When InGaZnO4:Sc (R3m, 25% substitution on the Ga site, [Sc] = 3.1×10²¹ cm⁻³) (layered Ga/Zn ordering, periodically repeated neutral impurities, r2SCAN lattice of the pure host crystal, spin-orbit coupling not included) is calculated with HSE06 on r2SCAN geometries (remark: not checked against measurements), the band velocity relative to the undoped band's (corrected for the array's band folding, conduction band, at the level that one electron per dopant would reach) is 1.02, the spectral weight kept by the unfolded band (conduction band, at the level that one electron per dopant would reach) is 93 %, the share of the band on Sc (conduction band, at the level that one electron per dopant would reach) is 1.3 % and the share of the band on the replaced atom before doping (conduction band, at the level that one electron per dopant would reach) is 4.3 %.

When GaAs (F-43m) with a substitutional silicon concentration of 1.4×10²¹ cm⁻³ (6.25% of the arsenic sublattice) (neutral dopants in a periodic supercell, undoped r2SCAN lattice parameters, without SOC) is calculated with HSE06 on r2SCAN geometries (remark: not checked against measurements), the band velocity relative to the undoped band's (corrected for the array's band folding, at the Fermi surface) is 1.03, the spectral weight kept by the unfolded band (at the Fermi surface) is 84 %, the share of the band on Si (at the Fermi surface) is 7.6 % and the share of the band on the replaced atom before doping (at the Fermi surface) is 4.4 %.

When heavily doped Si (Fd-3m) with Te substituting for 1.85% of the host atoms (9.2×10²⁰ cm⁻³) (neutral dopants in a periodic supercell, undoped r2SCAN lattice parameters, without SOC) is calculated with LAK on r2SCAN geometries (remark: not checked against measurements; the mass is rough, as the band is strongly mixed), the band velocity relative to the undoped band's (corrected for the array's band folding, at the Fermi surface) is 0.87.

When heavily Ge-doped 4H-SiC (P6_3mc) with 6.25% substitution on the Si sublattice (3.0×10²¹ cm⁻³) (r2SCAN cell dimensions of the dopant-free crystal, periodic neutral dopants, h site 4-fold coordinated by C, local point group 3m, spin-orbit effects excluded) is calculated with LAK on r2SCAN geometries (remark: not checked against measurements; another form is close in energy, and other methods may prefer it), the band velocity relative to the undoped band's (corrected for the array's band folding, conduction band, at the level that one electron per dopant would reach) is 0.98, the spectral weight kept by the unfolded band (conduction band, at the level that one electron per dopant would reach) is 98 %, the share of the band on Ge (conduction band, at the level that one electron per dopant would reach) is 2.8 % and the share of the band on the replaced atom before doping (conduction band, at the level that one electron per dopant would reach) is 4.7 %.

We ran r2SCAN on r2SCAN+rVV10 geometries on 2H-MoS2 (P63/mmc) substitutionally doped with arsenic to 7.7×10²⁰ cm⁻³ (2.08% of the sulfur sites) (layered bulk, neutral dopants in a periodic supercell, undoped r2SCAN+rVV10 lattice parameters, without SOC) (remark: not checked against measurements) and found that its band velocity relative to the undoped band's (corrected for the array's band folding, at the Fermi surface) is 0.96, its spectral weight kept by the unfolded band (at the Fermi surface) is 90 %, its share of the band on As (at the Fermi surface) is 3.6 % and its share of the band on the replaced atom before doping (at the Fermi surface) is 0.7 %.

We ran LAK on r2SCAN geometries on gallium-doped SiGe (F-43m) with a dopant concentration of 7.3×10²⁰ atoms/cm³ (3.12% of the silicon replaced) (ordered alloy, neutral dopants in a periodic supercell, undoped r2SCAN lattice parameters, without SOC) (remark: not checked against measurements) and found that its band velocity relative to the undoped band's (corrected for the array's band folding, at the Fermi surface) is 1, its spectral weight kept by the unfolded band (at the Fermi surface) is 90 %, its share of the band on Ga (at the Fermi surface) is 4.9 % and its share of the band on the replaced atom before doping (at the Fermi surface) is 1.3 %.

We ran r2SCAN meta-GGA on Be-substituted GaN (P63mc, Ga-site dopant fraction 6.25%, dopant concentration 2.7×10²¹ cm⁻³) (neutral dopants in a periodic supercell, undoped r2SCAN lattice parameters, without SOC) (remark: not checked against measurements) and found that its band velocity relative to the undoped band's (corrected for the array's band folding, at the Fermi surface) is 0.95, its spectral weight kept by the unfolded band (at the Fermi surface) is 77 %, its share of the band on Be (at the Fermi surface) is 1.4 % and its share of the band on the replaced atom before doping (at the Fermi surface) is 1.5 %.

When 4H-SiC (P63mc) at a substitutional Sb doping level of 7.6×10²⁰/cm³ (1.56% of C lattice sites) (r2SCAN cell dimensions of the dopant-free crystal, periodic neutral dopants, h site 4-fold coordinated by Si, local point group 3m, spin-orbit effects excluded) is calculated with TASK on r2SCAN geometries (remark: not checked against measurements; another form is close in energy, and other methods may prefer it), the band velocity relative to the undoped band's (corrected for the array's band folding, at the Fermi surface) is 1, the spectral weight kept by the unfolded band (at the Fermi surface) is 94 %, the share of the band on Sb (at the Fermi surface) is 3.2 % and the share of the band on the replaced atom before doping (at the Fermi surface) is 0.3 %.